Simulation summary

According to r2SCAN+rVV10, C₁₆H₁₃BrO₂S [#2] has an EFG tensor eigenvalue Vzz for S of -19.5 ×10²¹ V/m², a (Vxx − Vyy)/Vzz at the S site of 0.20, an absolute value of the nuclear quadrupole coupling constant of sulfur of 32.6 MHz, a frequency of the uppermost S NQR line of 16.4 MHz, an EFG tensor eigenvalue Vzz for Br of 73.7 ×10²¹ V/m² and a (Vxx − Vyy)/Vzz at the Br site of 0.13.